{"compound": "boron–gold neutral-atom pair in isolation", "system": "positive sign corresponds to δ+ on Au, lowest electronic state obtained", "method": "scalar-relativistic r2SCAN", "dipole moment (0.5 Å apart) [D]": -0.92, "dipole moment (0.6 Å apart) [D]": -0.98, "dipole moment (0.7 Å apart) [D]": -3.35, "dipole moment (0.8 Å apart) [D]": -2.03, "dipole moment (0.9 Å apart) [D]": -1.20, "dipole moment (1 Å apart) [D]": -0.55}
{"compound": "gaseous Zn(OiPr)2", "method": "PBE0-D3(BJ)", "dipole moment [D]": 1.53, "HOMO energy [eV]": -7.41, "computed HOMO-LUMO gap [eV]": 6.80, "zero-point energy [kJ/mol]": 513.1, "standard entropy at 298 K [J/(mol K)]": 463, "harmonic wavenumber of the strongest infrared band [cm-1]": 1193}
{"compound": "phosphorus–scandium neutral-atom pair in isolation", "system": "positive sign corresponds to δ+ on Sc, lowest electronic state obtained", "method": "scalar-relativistic r2SCAN", "dipole moment (1.6 Å apart) [D]": 2.50, "dipole moment (1.8 Å apart) [D]": 5.28, "dipole moment (2 Å apart) [D]": 6.44}
{"compound": "gaseous C2F3Br", "system": "name: bromotrifluoroethylene", "method": "ωB97M-V without VV10//ωB97X-D3(BJ)", "dipole moment [D]": 0.65, "mean static electronic polarizability [Å³]": 7.33}
{"compound": "gaseous Al(tBu)3", "system": "name: tris(tert-butyl)aluminium", "method": "ωB97M-V without VV10//ωB97X-D3(BJ)", "dipole moment [D]": 0.14}
{"compound": "gaseous WF5Cl", "method": "PBE0-D3(BJ)", "dipole moment [D]": 0.91, "HOMO energy [eV]": -10.59, "computed HOMO-LUMO gap [eV]": 5.86, "zero-point energy [kJ/mol]": 35.2, "standard entropy at 298 K [J/(mol K)]": 378, "harmonic wavenumber of the strongest infrared band [cm-1]": 708}
{"compound": "an isolated pair of neutral Kr and Bi atoms", "system": "lowest electronic state found, positive if the Bi end is positive", "method": "scalar-relativistic r2SCAN", "dipole moment (2.4 Å apart) [D]": -2.78, "dipole moment (2.6 Å apart) [D]": -2.17, "dipole moment (2.8 Å apart) [D]": -1.64, "dipole moment (3 Å apart) [D]": -1.20, "dipole moment (3.25 Å apart) [D]": -0.78, "dipole moment (3.5 Å apart) [D]": -0.49}
{"compound": "gaseous BMe2(NSi2H6)", "system": "NSi2H6: disilylamido", "method": "PBE0-D3(BJ)", "dipole moment [D]": 0.43, "HOMO energy [eV]": -8.01, "computed HOMO-LUMO gap [eV]": 7.73, "zero-point energy [kJ/mol]": 354.9, "standard entropy at 298 K [J/(mol K)]": 407, "harmonic wavenumber of the strongest infrared band [cm-1]": 1342}